Calculated properties

When Ga3InSe4Te2 (Cm) is calculated with GW (G₀W₀@HSE06), the calculated E_g (direct) is 1.965 eV.

We ran r²SCAN on B11 AuTi (P4/nmm) (uniaxial strain ε = +1.6% along [001]) and found that its DOS near E_F (about ±0.2 eV) is 0.497 states/eV per atom, its Fermi velocity averaged over the Fermi surface is 4.513 10⁵ m/s, its E_strained − E_unstrained is 1.535 meV atom⁻¹ and its tension-positive uniaxial stress is 1.772 GPa.

When B4V3 (Immm) (uniaxial strain ε = +2% along [100]) is calculated with HISS, the DOS near E_F (about ±0.2 eV) is 0.267 states/eV per atom, the E_strained − E_unstrained is 6.908 meV atom⁻¹ and the tension-positive uniaxial stress is 13.51 GPa.

When SrAs2Se2S2 (P1) is calculated with PBEsol (remark: doubtful), the static dielectric constant is 21.2.